Simulation summary

PBEsol predicts that the (11-20) surface plane of indium mononitride (3.6 Å film) has an electron affinity of 4.47 eV. Experiment gives InN (P63mc) an electron affinity of 5.8 eV. PBE predicts that a neutral missing Ni atom (next to 3 Lu, 4 Sb and 1 Sc) in LuNi2Sb2Sc [#160] (24-atom cell) has a calculated energy of the lowest unoccupied state relative to the highest occupied state of 0.000 eV. PBE predicts that the (100) surface plane of Al6Cu [#12] (4.4 Å film) has a mean nearest-neighbor separation of 2.597 Å, a height difference between the highest and lowest nuclei in the film of 3.060 Å and a minimum nearest-neighbour distance of 2.576 Å. PBE+D3(BJ) predicts that Te replacing S in tungsten sulfide selenide [#187] (1 in 8) has a unit-cell edge length a of 3.234 Å, a unit-cell parameter c of 12.68 Å, an average nearest-neighbor distance at the 3-coordinate dopant site of 2.711 Å and a per-atom volume change ΔV/V0 of 2.953 %. r²SCAN gives the (110) surface plane of β-gallium mononitride (11.2 Å film) a VBM depth below vacuum of 5.98 eV. When GaN (P63mc) is measured, the ionisation energy is 7.5 eV (p-type; sum of electron affinity and band gap). PBE+D3(BJ) predicts that a neutral S-on-Se antisite in S7SeW4 [#156] (48-atom cell) has a mean radial displacement of the defect's first coordination shell (positive outward) of -0.022 Å and a largest displacement magnitude among host-lattice atoms of 0.022 Å. PBE gives a neutral O vacancy in IrO2 [P42/mnm] (24-atom cell, Ir-rich) a ΔEf of 2.11 eV. PBE gives Cs3VCr2F12 [Amm2] a calculated band gap Eg of 0.00 eV. PBE gives AlGaN2 [#166] a D_calc of 5.704 g cm⁻³, a mean nearest-neighbor separation of 2.071 Å and an average bond length from Al to its 6 closest atoms of 2.055 Å. AM05 gives the (11-20) surface of GeSiC2 [R3m] (7.9 Å film) a calculated band gap Eg of 0.00 eV. PBEsol predicts that the (11-20) surface plane of AlO3Y [#156] (6.6 Å film) has an electron affinity of 1.57 eV. r²SCAN+D3(BJ) gives a neutral In-on-Se antisite (site 3 of 3) in In3GaSe3S [P3m1] (32-atom cell) a net μ_spin per cell of 1 μB and a largest local magnetic moment (spin contribution) of 0.138 μB.